Calculated properties

| crystal | symmetry | functional | direct optical absorption onset E_onset at 1 μm⁻¹ [eV] | calculated onset–gap separation (E_onset − E_gap) [eV] | direct optical absorption onset E_onset at 10 μm⁻¹ [eV] | direct absorption coefficient at 589 nm [per μm] | limiting efficiency of a 0.5-micrometre-thick solar cell based on the direct absorption spectrum [%] |
|---|---|---|---|---|---|---|---|
| Ba₃Sc₂WO₉ | P3̄m1, #164 | r²SCAN shifted to the HSE06 gap | 4.12 | 0.25 | 4.71 | 0.00 | 0.0 |
| BaNiMo₂O₈ | R3̄, #148 | r²SCAN+U shifted to the HSE06 gap | 4.99 | 0.21 | 5.04 | 0.00 | 0.0 |
| K₃CuZn₂F₉ | C2/m, #12 | r²SCAN shifted to the HSE06 gap | 4.79 | 0.78 | 5.63 | 0.00 | 0.0 |
| Fr₂MgF₄ | I4/mmm, #139 | r²SCAN shifted to the HSE06 gap + spin-orbit coupling | 7.31 | 0.06 | 8.20 | 0.00 | 0.0 |
| Tutton salt Rb₂Zn(SeO₄)₂·6H₂O | - | r²SCAN shifted to the HSE06 gap | 6.95 | 0.90 | 7.39 | 0.00 | 0.0 |
| NaTlF₄ | P3₁21, #152 | r²SCAN shifted to the HSE06 gap | 4.73 | 0.49 | 5.13 | 0.00 | 0.0 |
| C₁₀H₁₄N₂O₂S | P1̄, #2 | r²SCAN+rVV10 shifted to the HSE06 gap | 4.83 | 0.06 | 4.97 | 0.00 | 0.0 |
| Y₂MoTe₃O₁₂ | Pnma, #62 | r²SCAN+rVV10 shifted to the HSE06 gap | 4.37 | 0.28 | 4.64 | 0.00 | 0.0 |
| Li₄InOsO₆ | C2, #5 | r²SCAN shifted to the HSE06 gap | 2.85 | 0.09 | 3.07 | 0.00 | 6.1 |
| C4H4BaO6 | P212121 | r²SCAN+rVV10 shifted to the HSE06 gap | 6.47 | 0.05 | 7.35 | 0.00 | 0.0 |
| Zn₄V₂O₉ | P3̄c1, #165 | r²SCAN shifted to the HSE06 gap | 2.87 | 0.03 | 3.43 | 0.00 | 5.6 |
| SrVO₃ | P1̄, #2 | r²SCAN+U shifted to the HSE06 gap | 3.34 | 0.08 | 5.36 | 0.00 | 1.7 |
| LaTiF₇ | P2₁/c, #14 | r²SCAN shifted to the HSE06 gap | 6.77 | 0.05 | 6.88 | 0.00 | 0.0 |
| BiRhF₆ | R3̄, #148 | r²SCAN shifted to the HSE06 gap | 4.10 | 0.41 | 4.25 | 0.00 | 0.0 |
| FrLiMnSe₂ | I4̄m2, #119 | r²SCAN+rVV10 shifted to the HSE06 gap | 3.42 | 0.30 | 3.71 | 0.00 | 1.5 |
| Na₄ScSbO₆ | C2, #5 | r²SCAN shifted to the HSE06 gap | 5.01 | 0.16 | 5.57 | 0.00 | 0.0 |
| Li₆ZnO₄ | P4₂/nmc, #137 | r²SCAN shifted to the HSE06 gap | 5.54 | 0.04 | 5.91 | 0.00 | 0.0 |
| KPb₂NpBr₈ | P2/m, #10 | r²SCAN+rVV10 shifted to the HSE06 gap | 3.27 | 0.16 | 4.27 | 0.00 | 2.2 |
| CaAl₂(NH₂)₈ | Pc, #7 | r²SCAN+rVV10 shifted to the HSE06 gap | 5.05 | 0.25 | 6.42 | 0.00 | 0.0 |
| Pb₂FeO₂BrCl | Cm, #8 | r²SCAN+U+rVV10 shifted to the HSE06 gap | 3.28 | 0.59 | 4.15 | 0.00 | 2.1 |
| C₁₆H₁₇ClN₂O₃ | P1̄, #2 | r²SCAN+rVV10 shifted to the HSE06 gap | 3.09 | 0.14 | 3.48 | 0.00 | 2.7 |
| C₁₁H₁₃CrNO₅S | P1̄, #2 | r²SCAN+rVV10 shifted to the HSE06 gap | 3.19 | 0.02 | 3.41 | 0.00 | 2.8 |
| CsCaBr3 | I4/mcm | r²SCAN+rVV10 shifted to the HSE06 gap | 6.04 | 0.20 | 6.29 | 0.00 | 0.0 |
| t-CPPD (Ca₂P₂O₇·2H₂O) | - | r²SCAN shifted to the HSE06 gap | 7.84 | 0.78 | 8.75 | 0.00 | 0.0 |